Calculated properties

crystal; symmetry; case; theory; remark; result
Ca3Al2Si2 (010) surface; Immm, orthorhombic; t_film = 4.5 Å; HSE06 hybrid DFT; -; computed band gap 0.0 eV
Ag6InSb; P4/mmm, tetragonal; -; rMS-RPBEl; -; DOS within ~0.4 eV of EF 0.273 states/eV per atom
Mo2Ga2C; P63/mmc, hexagonal; Si replacing Mo (Si_Mo), site fraction 1/16; PET-MAD-S 1.6 (machine-learned potential); -; substitutional energy 2.3 eV
MoCo4Pt; F-43m; V substituting for Mo, 1 in 4; GGA-PBEsol; doubtful; "DOS within ~0.4 eV of EF 1.471 states/eV per atom; spin polarisation of the electronic states near the Fermi level -47.06 %; total magnetization of the cell 13.96 Bohr magnetons; largest on-site spin moment 1.013 Bohr magnetons"
La2YLu3O9; P3m1; neutral Y vacancy, 60-atom cell; GGA-PBEsol; -; "total magnetization of the cell 3 Bohr magnetons; largest on-site spin moment 0.326 Bohr magnetons"
PuPt2Si2; P4/nmm, tetragonal; Ga replacing Si (Ga_Si) (4-fold site), 25% Ga doping; AM05; not the ground state; "DOS within ~0.4 eV of EF 1.831 states/eV per atom; spin polarisation of the electronic states near the Fermi level 70.95 %; total magnetization of the cell 10.45 Bohr magnetons; largest on-site spin moment 5.042 Bohr magnetons"
V2AlC; -; (11-20) slab, approximately 7 Å thick, indexed in the ordered unit cell, with Si on the outermost Al sites; GGA-PBEsol; -; "mean distance to the closest neighbouring atom 2.099 Å; z_max − z_min of the atomic positions 5.832 Å; separation between a replacement atom and the closest atom in the rest of the thin film 2.480 Å"
CoPtGe2; P21/m, monoclinic; Au replacing Co (Au_Co), site fraction 1/8; r2SCAN meta-GGA; -; DOS within ~0.4 eV of EF 0.304 states/eV per atom